Simulation summary

1. CsCrF₃ (No. 140): DFT-PBE maximum local moment m_max 2.97 μ_B, μ0M 0.00 T, lowest energy among non-FM spin configurations, referenced to FM -18 meV per magnetic atom
2. Ti2AgAl (P4/mmm): DFT-r2SCAN (remark: the magnetic order is undecided) maximum local moment m_max 0.81 μ_B, μ0M 0.36 T, absolute spin polarisation at the Fermi level 28 %, lowest energy among non-FM spin configurations, referenced to FM 1 meV per magnetic atom